Calculated properties

| Formula | Space group | System | Theory | Remark | Result |
|---|---|---|---|---|---|
| AlN(10-10) fully covered with Al-NH$_{2}$ and N-H groups (one NH$_{2}$ per top Al, one H per top N) | - | O atom (in C5H7O2, which has no bond to the surface; bonded to C; accepting 3 H bonds from N; one of 2 alike) of reacted acetylacetone (enol) (split into C5H7O2 (with no bond to the surface) and H (on N)), coverage = 1.08/nm2 | HSE06 ΔSCF on r2SCAN+rVV10 geometries | its lab check passed, but had no case like this; other products may be lower | E$_{B}$(O 1s) (adsorbate-free surface E$_{vac}$ = 0, calibrated to one experimental line) 534.83 eV |
| O_i near the a-ZrO$_{2}$/a-Al$_{2}$O$_{3}$ interface | - | located 4.4 Å inside the amorphous ZrO$_{2}$ layer from interface 2, coordinated by 2 O + 1 Zr at charge +2 and by 3 Zr at charge -2 | HSE06 | one site in one model; this method missed its lab check | a$_{iso}$ (17O, atom with the most spin, q = -1) -45.1 MHz |
| zircon-type hafnium silicate | - | Bi at the Hf position (Bi$_{Hf}$), charge 0, spin 1/2, about D2d symmetry, nucleus: Hf with 8 O at 2.09 to 2.26 Å, 6.6 Å from the atom with the most spin, mean of 4 alike | HSE06 | - | Voronoi atomic spin population ρ 0.001 electrons; integrated d spin density inside the atomic PAW sphere 0.001 electrons |
| In-Ga-Zn oxide (amorphous, 3:1:1 metal atomic ratio) | - | O atom (bonded to 2 In, 1 Ga and 1 Zn; to 2 In and 1 Ga without the defect; 2.43 Å from the defect) at an O vacancy with one H 2.9 Å away (charge -1; as H on metal; the missing O was bonded to 2 In, 1 Ga and 1 Zn; the metals nearest to the vacant site are In at 1.4 Å, Ga at 1.7 Å, In at 2.5 Å, Zn at 2.5 Å and In at 3.6 Å) | LAK on r2SCAN geometries | such values missed their lab check; a learned potential made the glass; metals trap two of the electrons, and in HSE06 such forms are almost never as stable as charge +1; the sign means little, as η is near 1 | ¹⁷O quadrupole coupling C_Q (eQV_zz/h) 3.41 MHz |
| α-cristobalite SiO$_{2}$(101) with single silanols (one OH per surface Si) at 4.9 per nm² | - | reaction O-Ni(dmap)* + H2O → O-Ni(OH)* + Hdmap (co-reactant's ligand exchange; following O-H* + Ni(dmap)2 → O-Ni(dmap)* + Hdmap; the grafted Ni is bonded to one O of the surface; dmap = 1-dimethylamino-2-propoxo), 1.63 nm² slab cell | ωB97M-V//r2SCAN+rVV10 | not checked against measurements; the reference surface isn't in its lowest form; the reference surface relaxed to a lower form | pre-reaction adsorption energy, negative when bound -0.76 eV; energy of the separated products relative to the separated reactants 1.24 eV; E$_{rxn}$ with the gaseous product still adsorbed, relative to the separated reactants -0.36 eV; E$_{des}$ (product) 1.60 eV |
| intermediate of the gas-phase ligand exchange VCl$_{4}$ + Al(N(CH$_{3}$)$_{2}$)3 → V(N(CH$_{3}$)$_{2}$)Cl$_{3}$ + Al(N(CH$_{3}$)$_{2}$)2Cl | - | doublet, with both the old and the new bonds, off the path | PBE0-D3(BJ)//ωB97X-D3(BJ) | not checked against measurements | H$_{rel}$ (298 K, separated reactants as zero) -139.7 kJ mol⁻¹ |
| the reaction Ru(PF3)5* → Ru(PF3)4* + PF3* on Ru(0001) precovered with 1.9 PF3 per nm² | - | 1.59 nm² cell | r2SCAN+rVV10//rev-vdW-DF2 | the same calculation in rev-vdW-DF2 missed its lab check on clean surfaces' barriers; the saddle is mainly another motion than the bond's breaking; the clean surface's value is doubtful; further bonds break past the saddle | difference in gas-referenced transition-state energy between the covered and clean surfaces (covered − clean) -0.25 eV |
| the reaction AlHI* → AlH* + I* on Al-terminated D023-ZrAl3(110) | - | - | rev-vdW-DF2 | this method missed its lab check | activation barrier relative to the adsorbed reactant 0.04 eV |
| rutile germanium dioxide | P4$_{2}$/mnm, No. 136 | Ca at the Ge position (Ca$_{Ge}$) | DD-RSH-CAM | a further charge may be stable | highest thermodynamically stable charge state 0.00 e; q$_{min}$ (lowest stable charge state) -2 e |
| lone NO molecule on free-standing monolayer 1H-MoS$_{2}$ with one Mo and its full shell of six S neighbours removed | - | - | r2SCAN+rVV10 | r2SCAN+rVV10 missed its lab check on the few such cases measured; the empty opening is metastable; one such state, which may not be the lowest | dissociative chemisorption energy relative to the free gas molecule -8.12 eV |
| N substituting for O near the SiO$_{2}$/GaN interfaces on both polar faces | - | 2.6 Å into amorphous SiO$_{2}$ from interface 2 (N face, (000-1), of GaN), site bonded to 2 Si | HISS | one site in one model; includes a wider rearrangement of the stack; not converged with the cell's size; the same calculation in HSE06 missed its lab check | (+3/+2) charge transition level above the VBM of GaN 0.51 eV; (+2/+1) charge transition level above the VBM of GaN 1.07 eV |
| a single Na adatom on Si(100)-(2×1), with one OH and one H on each dimer, and every OH on the same side of the row | - | - | r2SCAN+rVV10 | may depend on the cell and k-mesh | nearest-neighbor O distance at the lowest-energy site 2.31 Å; adsorption height at the most stable site, measured from the clean surface's topmost atom -0.73 Å; QTAIM (Bader) charge at the minimum-energy site 0.91 e; adatom spin moment magnitude (Hirshfeld) at the preferred adsorption site 0.00 μ_B |
| ZrO$_{2}$ in the tetragonal P42/nmc phase with 3.12% magnesium and 6.25% tantalum substitution on the cation sublattice | - | zero external stress, random alloy modelled by one Zr$_{29}$Ta$_{2}$MgO$_{64}$ SQS | r2SCAN+rVV10 | this method missed its lab check | ΔE relative to the polar Pca2_1 phase 26.7 meV per formula unit |
| cubic RuAl (ruthenium aluminide) | Pm-3m, No. 221 | Hf randomly substituted for Al, 2.8 defects per 100 lattice sites, i.e. 6% of the Al sublattice | PBEsol | - | density 8.46 g/cm3; relative volume difference from the pristine crystal with the same number of sites (uncertain by 0.5 percentage points or more) 1.6 % |
| the gas-phase protolysis Pt(OH)Cl(CO)2 + H2O → Pt(OH)2(CO)2 + HCl | - | - | ωB97X-D3(BJ) | - | d(Pt–O) of the new bond in the first product 1.94 Å; Mayer bond order of the new Pt-O bond in the first product 0.87; q$_{Hirshfeld}$(Pt) in product 1 0.40 e; new H–Cl bond length in the second product 1.28 Å; MBO of the newly formed H–Cl bond in product 2 0.99 |
| amorphous In-Ga-Zn oxide (In:Ga:Zn = 2:1:3) | - | Zn atom (bonded to 4 O at 1.91 to 2.07 Å), defect-free, quenched sample 3 | LAK on r2SCAN geometries | such values missed their lab check; a learned potential made the glass; the sign means little, as η is near 1 | ⁶⁷Zn quadrupolar coupling constant C_Q 19.0 MHz |